transition-state theory on HSE06-D3(BJ)//r²SCAN+rVV10 predicts that the reaction O-H* + HfCpCl3 → O-Hf(C5H5)Cl2* + HCl (HfCpCl3 = trichloro(cyclopentadienyl)hafnium) on methyl-functionalized amorphous SiO2 (model of SiOCH) with 2.8 Si-CH3/nm² and 1.4 OH/nm² (in-plane cell area 1.45 nm², pressure of the gas 10 Pa) (remark: r2SCAN+rVV10 missed its lab check on sticking probabilities; one patch of a glass that a learned potential made; the slab may have a lower form) has a log10 of the net rate per site in s⁻¹, ignoring competing reactions (150 °C) of 3.4, a log10 of the net rate per site in s⁻¹, ignoring competing reactions (250 °C) of 2.4, a log10 of the net rate per site in s⁻¹, ignoring competing reactions (350 °C) of 1.7 and a log10 of the net rate per site in s⁻¹, ignoring competing reactions (450 °C) of 1.3.
transition-state theory on optB88-vdW//r²SCAN+rVV10 predicts that the reaction CoCp2 → Co(C5H5)* + C5H5* (CoCp2 = bis(cyclopentadienyl)cobalt) on bare Co(0001) (0.84 nm² cell, gas at 10 Pa) (remark: r2SCAN+rVV10 missed its lab check on sticking probabilities; crowded by its periodic images; from a constrained structure, not a true saddle; the adsorbed molecule has a nearly broken bond; with estimated vibrations) has a log10 of the net rate per site in s⁻¹, ignoring competing reactions (150 °C) of 4.2, a log10 of the net rate per site in s⁻¹, ignoring competing reactions (250 °C) of 4.2, a log10 of the net rate per site in s⁻¹, ignoring competing reactions (350 °C) of 4.1 and a log10 of the net rate per site in s⁻¹, ignoring competing reactions (450 °C) of 3.9.
transition-state theory on HSE06-D3(BJ)//r²SCAN+rVV10 gives the reaction HfCl4 → HfCl3* + Cl* at a full inhibitor layer of butanethiol (bound by BuSH + OH* → C4H9S* + H2O; 5.7 per nm²), less one molecule per cell, on wz-CoO(0001) with 5.7 bridging OH nm⁻², as a model of the native oxide on cobalt (in-plane cell area 1.40 nm², pressure of the gas 10 Pa) (remark: not checked against measurements; from a constrained structure, not a true saddle; in the adsorbed product the ligand only bridges to the surface; other bonds change too; the top may be a constrained point on the way into the layer; with estimated vibrations) a log10 of the net rate per site in s⁻¹, ignoring competing reactions (150 °C) of -7.5, a log10 of the net rate per site in s⁻¹, ignoring competing reactions (250 °C) of -5.9 and a log10 of the net rate per site in s⁻¹, ignoring competing reactions (350 °C) of -5.0.
transition-state theory on r²SCAN+rVV10 gives the reaction [C4H8O]H* + MoO2Cl2 → [C4H8O]MoOCl2(OH)* at a full inhibitor layer of butanal (bound by butanal + H* → C4H9O*; 3.0 per nm²), less one molecule per cell, on hydroxylated (-111) surface of monoclinic ZrO2, with 4.5 bridging OH groups per nm² (in-plane cell area 1.33 nm², pressure of the gas 10 Pa) (remark: not checked against measurements; the product can fall back, so it assumes a further step that takes 1 s; with estimated vibrations) a log10 of the net rate per site in s⁻¹, ignoring competing reactions (250 °C) of -19.5, a log10 of the net rate per site in s⁻¹, ignoring competing reactions (400 °C) of -15.2 and a log10 of the net rate per site in s⁻¹, ignoring competing reactions (550 °C) of -13.8.
transition-state theory on optB88-vdW//r²SCAN+rVV10 predicts that the reaction [C4H7O2]* + MoO2Cl2 → Cl* + [C4H7O2]MoO2Cl at a full inhibitor layer of butanoic acid (bound by nPrCOOH + NH2* → C4H7O2* + NH3; 4.3 per nm²), less one molecule per cell, on a-Si3N4 slab terminated by NH2 (4.3 nm⁻²) and NH (4.3 nm⁻²) (in-plane cell area 1.16 nm², pressure of the gas 10 Pa) (remark: not checked against measurements; an unconfirmed saddle; its edge-sharing tetrahedra may be unusually reactive; one patch of a glass that a learned potential made; the slab has a lower form; with estimated vibrations) has a log10 of the net rate per site in s⁻¹, ignoring competing reactions (250 °C) of -8.3, a log10 of the net rate per site in s⁻¹, ignoring competing reactions (400 °C) of -6.7 and a log10 of the net rate per site in s⁻¹, ignoring competing reactions (550 °C) of -5.5.
transition-state theory on optB88-vdW//r²SCAN+rVV10 predicts that the reaction O-H* + Ru(tmm)(CO)3 → O-Ru(CO)3(tmm·H)* (Ru(tmm)(CO)3 = tricarbonyl(trimethylenemethane)ruthenium) at a full inhibitor layer of trimethoxy(propyl)silane (bound by Si(nPr)(OMe)3 + H* → SiC5H13O2* + CH4O; 2.0 per nm²) on native oxide of tungsten, modeled as amorphous WO3 with 4.1 OH per nm² (in-plane cell area 1.46 nm², pressure of the gas 10 Pa) (remark: not checked against measurements; a structure isn't fully relaxed; an upper limit; from a constrained structure, not a true saddle; one patch of a glass that a learned potential made; other bonds change too; the final products' energy is unknown; the true top may be higher; with estimated vibrations) has a log10 of the net rate per site in s⁻¹, ignoring competing reactions (150 °C) of -10.4, a log10 of the net rate per site in s⁻¹, ignoring competing reactions (250 °C) of -8.6 and a log10 of the net rate per site in s⁻¹, ignoring competing reactions (350 °C) of -7.3.
transition-state theory on optB88-vdW//r²SCAN+rVV10 gives the reaction Hf(OtBu)4 → C16H35HfO4* + H* (by C-H scission; Hf(OtBu)4 = tetrakis(tert-butoxo)hafnium) at a full inhibitor layer of butylphosphonic acid (bound by BuPO3H2 → PC4H10O3* + ½ H2; 5.4 per nm²), less one molecule per cell, on clean Cu(111) surface (in-plane cell area 1.48 nm², pressure of the gas 10 Pa) (remark: not checked against measurements; a surface atom is drawn up, over an unknown barrier; from a constrained structure, not a true saddle; the final products' energy is unknown; the inhibitors move aside, over an unknown barrier; the reference layer relaxed to a lower form; with estimated vibrations) a log10 of the net rate per site in s⁻¹, ignoring competing reactions (150 °C) of -28.8, a log10 of the net rate per site in s⁻¹, ignoring competing reactions (250 °C) of -24.3 and a log10 of the net rate per site in s⁻¹, ignoring competing reactions (350 °C) of -21.3.
transition-state theory on ωB97M-V//r²SCAN+rVV10 gives the reaction InMe3 → InMe2* + Me* (InMe3 = trimethylindium) on amorphous Al2O3 with 7.2 OH per nm² (1.11 nm² cell, gas at 10 Pa) (remark: r2SCAN+rVV10 missed its lab check on sticking probabilities; includes a surface proton's move; one patch of a glass that a learned potential made; the product can fall back, so it assumes a further step that takes 1 s; the slab has a lower form; with estimated vibrations) a log10 of the net rate per site in s⁻¹, ignoring competing reactions (150 °C) of 0.5, a log10 of the net rate per site in s⁻¹, ignoring competing reactions (250 °C) of -1.8, a log10 of the net rate per site in s⁻¹, ignoring competing reactions (350 °C) of -4.0 and a log10 of the net rate per site in s⁻¹, ignoring competing reactions (450 °C) of -5.5.
transition-state theory on rev-vdW-DF2//r²SCAN+rVV10 gives the reaction [C2H3O2]* + MoO2Cl2 → Cl* + [C2H3O2]MoO2Cl* at a full inhibitor layer of acetic acid (bound by AcOH + OH* → C2H3O2* + H2O; 4.1 per nm²), less one molecule per cell, on a-TiO2 with an OH site density of 4.1 sites/nm² (in-plane cell area 1.46 nm², pressure of the gas 10 Pa) (remark: not checked against measurements; from a constrained structure, not a true saddle; one patch of a glass that a learned potential made; the product can fall back, so it assumes a further step that takes 1 s; with estimated vibrations) a log10 of the net rate per site in s⁻¹, ignoring competing reactions (250 °C) of -9.5, a log10 of the net rate per site in s⁻¹, ignoring competing reactions (400 °C) of -10.5 and a log10 of the net rate per site in s⁻¹, ignoring competing reactions (550 °C) of -11.1.
transition-state theory on rev-vdW-DF2//r²SCAN+rVV10 predicts that the reaction Ru(EtCp)2 → C14H17Ru* + H* (by C-H scission; Ru(EtCp)2 = bis(ethylcyclopentadienyl)ruthenium) at a full inhibitor layer of butylphosphonic acid (bound by BuPO3H2 + OH* → PC4H10O3* + H2O; 5.6 per nm²), less one molecule per cell, on Cu2O(100) with 5.6 bridging OH per 100 Å² (model for the native oxide on copper) (in-plane cell area 1.43 nm², pressure of the gas 10 Pa) (remark: not checked against measurements; a surface atom is drawn up, over an unknown barrier; from a constrained structure, not a true saddle; the final products' energy is unknown; the reference layer relaxed to a lower form; with estimated vibrations) has a log10 of the net rate per site in s⁻¹, ignoring competing reactions (150 °C) of -34.4, a log10 of the net rate per site in s⁻¹, ignoring competing reactions (250 °C) of -27.9 and a log10 of the net rate per site in s⁻¹, ignoring competing reactions (350 °C) of -23.5.
transition-state theory on rev-vdW-DF2//r²SCAN+rVV10 predicts that the reaction SiMe(NMe2)3 → C7H20N3Si* + H* (by C-H scission; SiMe(NMe2)3 = tris(dimethylamino)(methyl)silane) on clean Mo(110) surface (in-plane cell area 1.12 nm², pressure of the gas 10 Pa) (remark: this method missed its lab check on sticking probabilities; assumes that the H is carried off; with estimated vibrations) has a log10 of the net rate per site in s⁻¹, ignoring competing reactions (150 °C) of 4.3, a log10 of the net rate per site in s⁻¹, ignoring competing reactions (250 °C) of 4.2, a log10 of the net rate per site in s⁻¹, ignoring competing reactions (350 °C) of 3.9 and a log10 of the net rate per site in s⁻¹, ignoring competing reactions (450 °C) of 2.9.
transition-state theory on r²SCAN+rVV10 gives the reaction Ru(C6H6)(chd) → Ru(chd)* + C6H6* (Ru(C6H6)(chd) = (benzene)(1,3-cyclohexadiene)ruthenium) at a full inhibitor layer of acetylacetone (enol) (bound by Hacac → C5H7O2* + ½ H2; 2.5 per nm²) on bare Ru(0001) (1.57 nm² cell, gas at 10 Pa) (remark: not checked against measurements; an upper limit; from a constrained structure, not a true saddle; the final products' energy is unknown; the inhibitors move aside, over an unknown barrier; the true top may be higher; with estimated vibrations) a log10 of the net rate per site in s⁻¹, ignoring competing reactions (150 °C) of -21.0, a log10 of the net rate per site in s⁻¹, ignoring competing reactions (250 °C) of -17.4 and a log10 of the net rate per site in s⁻¹, ignoring competing reactions (350 °C) of -14.9.